Computed values

Compound; Space group; Case; Method; Remark; Result
BiSb3Te6; Cm; 2D form, 3 layers; r2SCAN; doubtful; VBM depth below vacuum 4.66 eV
SnGaPt6; P4/mmm; In at the Sn position, 1 in 4; PET-MAD-S 1.6 (machine-learned potential); -; substitution energy -0.25 eV
BaSeS; Cc; -; PBEsol; -; CBM effective mass 0.30 m0
AcH2 (1 1 1); Fm-3m; 16.9 Å film; r2SCAN+rVV10; -; workfunction 2.32 eV